H-terminated Si$_{0.5}$Ge$_{0.5}$(100)-(2×1) (one H per dimer atom), reaction Si-H* + SiH4 → Si-SiH3* + H2, cell footprint 1.22 nm², gas pressure set to 10 Pa | transition-state theory on r2SCAN+rVV10 (remark: this method missed its lab check on sticking probabilities; one random arrangement of the alloy; other bonds change too; with estimated vibrations) | lg(r$_{net}$ / s⁻¹) per site, competing pathways excluded, T = 150 °C: -23.0 | lg(r$_{net}$ / s⁻¹) per site, competing pathways excluded, T = 250 °C: -18.1 | lg(r$_{net}$ / s⁻¹) per site, competing pathways excluded, T = 350 °C: -14.7 | lg(r$_{net}$ / s⁻¹) per site, competing pathways excluded, T = 450 °C: -12.3
gas-phase ligand exchange Pt(MeCp)(CH3)3 + BCl3 → Pt(MeCp)(CH3)2Cl + BCl2CH3 | transition-state theory with Eckart tunneling on r2SCAN-D4//ωB97X-D3(BJ) (remark: not checked against measurements; part of the path wasn't followed, so the barrier may be higher) | base-10 logarithm of the limiting high-pressure rate constant k$_∞$ in cm³ molecule⁻¹ s⁻¹ at 100 °C: -26.0 | base-10 logarithm of the limiting high-pressure rate constant k$_∞$ in cm³ molecule⁻¹ s⁻¹ at 200 °C: -23.9 | base-10 logarithm of the limiting high-pressure rate constant k$_∞$ in cm³ molecule⁻¹ s⁻¹ at 300 °C: -22.5 | base-10 logarithm of the limiting high-pressure rate constant k$_∞$ in cm³ molecule⁻¹ s⁻¹ at 400 °C: -21.5
4H-silicon carbide, Ni on the C site, 4H, C k site, +2 charge state, off-center Ni, resembling a vacancy–interstitial pair, free-carrier scattering neglected, defect concentration 1×10²⁰ cm⁻³ | HSE06 (partly with r2SCAN force constants) + T-matrix and Boltzmann transport (remark: the same calculation in r2SCAN missed its lab check on dopants that give free carriers; the defect's scattering is probably a little low; from a small supercell, whose images affect the defect strongly) | average phonon-defect scattering rate at 2 THz due to force-constant changes only: 0.66 ns⁻¹ | average phonon-defect scattering rate at 3 THz due to force-constant changes only: 6.0 ns⁻¹ | average phonon-defect scattering rate at 4 THz due to force-constant changes only: 76 ns⁻¹ | average phonon-defect scattering rate at 6 THz due to force-constant changes only: 86 ns⁻¹ | average phonon-defect scattering rate at 8 THz due to force-constant changes only: 140 ns⁻¹ | average phonon-defect scattering rate at 12 THz due to force-constant changes only: 140 ns⁻¹
reaction of adsorbed SiN(CH$_3$)$_2$ with adsorbed H to give adsorbed HN(CH$_3$)$_2$ and adsorbed Si on the Si-terminated (10-12) surface of TaSi$_2$ | harmonic transition-state theory on optB88-vdW//rev-vdW-DF2 (remark: the same calculation in rev-vdW-DF2 missed its lab check on barriers; the saddle is only one stage's, and another may be higher; DFT didn't follow the whole path) | log10(k$_f$/s⁻¹) at 200 °C, per site at unit coverages: -1.3 | log10(k$_f$/s⁻¹) at 300 °C, per site at unit coverages: 1.3 | log10(k$_f$/s⁻¹) at 400 °C, per site at unit coverages: 3.1 | lg(k$_{rev}$/s⁻¹) at 300 °C, site-normalised, unit coverages: 4.4